Q: What does r²SCAN+rVV10 give for Sm$_{2}$SiO$_{4}$(SeO$_{4}$) (space group No. 2)?
A: The volumetric mass density is 5.99 g/cc and the energy above the convex hull of competing phases is -13 meV atom⁻¹.

Task: estimate the r²SCAN+rVV10 result for Na$_{7}$AgSi$_{8}$O$_{8}$N$_{8}$ (space group No. 1).
Answer: volumetric mass density 3.32 g/cc, energy above the convex hull of competing phases 44 meV atom⁻¹ and E$_{coh}$ 5.33 eV atom⁻¹

Task: estimate the r2SCAN result for Li$_{3}$CdSbO$_{5}$ (space group No. 2).
Answer: volumetric mass density 5.35 g/cc, energy above the convex hull of competing phases 30 meV atom⁻¹ and E$_{coh}$ 4.09 eV atom⁻¹

Task: estimate the r2SCAN result for RuZnSn (space group No. 63).
Answer: volumetric mass density 9.79 g/cc, energy above the convex hull of competing phases 155 meV atom⁻¹, E$_{coh}$ 3.69 eV atom⁻¹ and electronic density of states at the Fermi level N(E$_{F}$) 0.28 per eV per atom

Task: estimate the r2SCAN result for zinc-blende ZnO.
Answer: volumetric mass density 5.70 g/cc, energy above the convex hull of competing phases 9 meV atom⁻¹ and E$_{coh}$ 3.76 eV atom⁻¹
In the lab, ZnO (P63mc) shows a density of 5.66 g/cm³ (300 K) and a cohesive energy of 174 kcal/mol, or 3.77 eV per atom.

Task: estimate the vdW-DF-cx result for BSe (space group C2/m).
Answer: volumetric mass density 4.52 g/cc and energy above the convex hull of competing phases -74 meV atom⁻¹

Task: estimate the r2SCAN result for BaCe2O4 (space group Pnma).
Answer: volumetric mass density 6.58 g/cc, energy above the convex hull of competing phases -35 meV atom⁻¹ and E$_{coh}$ 6.48 eV atom⁻¹

Task: estimate the r2SCAN result for ScGeS3 (space group R-3).
Answer: volumetric mass density 3.13 g/cc, energy above the convex hull of competing phases 54 meV atom⁻¹ and E$_{coh}$ 4.56 eV atom⁻¹

Q: What does r2SCAN give for Heusler Ru$_{2}$TiAl?
A: The volumetric mass density is 8.30 g/cc, the energy above the convex hull of competing phases is -3 meV atom⁻¹, the E$_{coh}$ is 6.05 eV atom⁻¹ and the electronic density of states at the Fermi level N(E$_{F}$) is 0.88 per eV per atom.

Q: What does r2SCAN give for Sr$_{4}$Ti$_{4}$O$_{11}$ (space group No. 38)?
A: The volumetric mass density is 4.97 g/cc, the energy above the convex hull of competing phases is 35 meV atom⁻¹, the E$_{coh}$ is 6.33 eV atom⁻¹ and the electronic density of states at the Fermi level N(E$_{F}$) is 0.22 per eV per atom.

Q: What does r2SCAN give for CoZr$_{2}$N$_{2}$Se$_{2}$ (space group No. 166)?
A: The volumetric mass density is 6.37 g/cc, the energy above the convex hull of competing phases is 49 meV atom⁻¹ and the E$_{coh}$ is 5.78 eV atom⁻¹.

Q: What does r²SCAN+rVV10 give for K2Ba5Mg4Mn8As12 (space group I4/mmm)?
A: The volumetric mass density is 4.92 g/cc, the energy above the convex hull of competing phases is 23 meV atom⁻¹ and the E$_{coh}$ is 3.70 eV atom⁻¹.